DFT results

| Formula | Symmetry | System | Method | Remark | Result |
|---|---|---|---|---|---|
| SnF4(001) | - | reaction Sn* + F* + CH3SH(g) → Sn(SCH3)* + HF(g) at a top Sn atom (originally bonded to 6 F), 1.65 nm² surface cell | HSE06-D3(BJ)//r2SCAN+rVV10 | not checked against measurements | energy change on ligand uptake -0.62 eV |
| wurtzite GaN | P63mc | Ca on Ga's site next to Mn on Ga's site, charge 0, spin 3/2, about Cs symmetry, nucleus: Mn with 4 N at 1.77 to 1.93 Å, part of the defect and with the most spin | PBEsol on HSE06 geometries | transition-metal guests' couplings missed their lab check; the orbital term is left out, and may be large | ⁵⁵Mn isotropic hyperfine coupling constant -79.3 MHz; A_aniso(⁵⁵Mn) (A∥ = A_iso + 2A_aniso) -40.9 MHz |
| transfer of the CH3C(O)CHC(CH2)O ligand from adsorbed Rh(CH3C(O)CHC(CH2)O) to the Rh(100) surface, giving Rh* and CH3C(O)CHC(CH2)O* | - | - | harmonic transition-state theory on RPBE//rev-vdW-DF2 | the barrier may be too low, as DFT didn't follow the whole path; an earlier saddle may be higher | lg(k_fwd/s⁻¹) at 200 °C 1.2; lg(k_fwd/s⁻¹) at 300 °C 3.2; lg(k_fwd/s⁻¹) at 400 °C 4.6; log10(k_rev/s⁻¹) at 300 °C, per site at unit coverages 5.5 |
| exchange reaction RuOF4(g) + SiH(CH3)3(g) → RuH(O)F3(g) + SiF(CH3)3(g) | - | - | transition-state theory with Eckart tunneling on ωB97M-V//ωB97X-D3(BJ) | not checked against measurements; a lower saddle may exist | log10 of the high-pressure-limit rate constant (cm³ molecule⁻¹ s⁻¹) at 100 °C -17.9; log10 of the high-pressure-limit rate constant (cm³ molecule⁻¹ s⁻¹) at 200 °C -17.2; log10 of the high-pressure-limit rate constant (cm³ molecule⁻¹ s⁻¹) at 300 °C -16.7; log10 of the high-pressure-limit rate constant (cm³ molecule⁻¹ s⁻¹) at 400 °C -16.4 |
| a-InGaO (In:Ga = 1:2) | - | O atom (bonded to 3 Ga at 1.85 to 2.33 Å), no defects, quench #4 | LAK on r2SCAN geometries | such values missed their lab check; a learned potential made the glass | oxygen-17 quadrupolar coupling C_Q 3.90 MHz |
| Ir(CH2CCH2)(CO)3* → Ir(CO)3* + CH2CCH2* on CH3C/Ir(111) (CH3C precoverage = 6.2 nm⁻²) | - | surface cell area 1.61 nm² | RPBE//rev-vdW-DF2 | this method puts whole depositions too far uphill; an adsorbed state may be short-lived | ΔEr (each adsorbed species calculated separately) -0.79 eV |
| N on the Si site near the interface of SiO2 on Si(001) | - | 1.5 Å on the Si side of interface 2, site with 2 O and 2 Si bonded neighbours | TASK | one site in one model; one charge is only metastable; a nearby site is lower; a lower state of another sort isn't counted; the same calculation in HSE06 missed its lab check | energy of the -2/-3 charge transition level above the valence-band maximum of silicon 1.41 eV |
| clean 4H-SiC(11-20) surface | - | surface Si atom (bonded to 3 C, and to Cl of the adsorbate; 0.2 Å below the adsorbate-free surface's top heavy atom; one of 2 alike) beside reacted SiCl4 (split into Cl3Si (on C and Si) and Cl (on Si)), θ = 0.93 nm⁻² | PBEsol ΔSCF on r2SCAN+rVV10 geometries | its lab check passed, but had no case like this; other products may be lower | Si 2p3/2 binding energy (referenced to the vacuum level of the adsorbate-free surface, calibrated to one measured line) 105.83 eV; Si 2p3/2 core-level shift with respect to the substrate line 0.27 eV |